We ran rev-vdW-DF2 on r2SCAN+rVV10 geometries on one CH4 molecule in a-C:H with a hydrogen content of 36 at.% (simulation cell C₉₆H₅₄) (at the migration bottleneck of one glass model, centred 1.8 Å from the nearest atom before gas insertion, tightest contact 1.66 Å from guest H to host H) (remark: not checked against measurements; the glass is a bond-switching model; a lower path may be missing) and found that its Ea for permeation (highest transition state on the easiest route through the glass vs. the free gas) is 2.00 eV and its overall diffusion barrier along the optimal minimum-energy path (MEP) through the glass, referenced to the lowest-energy site is 2.27 eV.
We ran transition-state theory on r2SCAN+rVV10 on the reaction Cl* + H* → HCl(g) (recombinative desorption; both atoms leave one Si atom) with both atoms from the first of two neighbouring top atoms that aren't dimerised (SiH-Cl and SiH-H) on otherwise H-covered Ge(001)-2×1, with its top layer of Si (2.56 nm² cell) (remark: this method missed its lab check on barriers) and found that its log10 k (k in s⁻¹) at 300 °C is -9.6, its log10 k (k in s⁻¹) at 400 °C is -6.1 and its log10 k (k in s⁻¹) at 500 °C is -3.5.
When a shorted capacitor of polar (Pca21) ZrO2 (001) between Mo(110) electrodes (4 cation planes thick, bcc Mo strained to fit the film, abrupt single-domain model, polarization counted from cubic fluorite, polarity named as it started, at the interface that the polarization points toward) is calculated with r2SCAN+rVV10 (remark: not checked against measurements; the film didn't stay uniform, so its phase and any polarization are only the starting ones; the film reconstructed here), the height of the first electrode layer above the film's outermost cations is 2.60 Å, the rumpling of the electrode's first atomic plane is 0.32 Å, the Bader charge summed over the near half of the electrode, per interface area is 0.57 e/nm², the Bader atomic charge averaged over the film's outermost O atoms is -1.27 e and the greatest out-of-plane protrusion of the film's O atoms past its interfacial cation layer is 1.04 Å.
When the vacancy–oxygen complex (Vac_{C}–O_{C}) in cubic diamond (carbon) (charge -1, spin 3/2, about Cs symmetry, nucleus: C with 3 C at 1.48 Å, with the most spin) is calculated with r2SCAN on HSE06 geometries (remark: the ground state is unsure; in a test radical the isotropic part was over 25% off the all-electron value), the ¹³C Fermi contact term a is 76.0 MHz and the ¹³C anisotropic hyperfine parameter b (A∥ = a + 2b) is 26.4 MHz.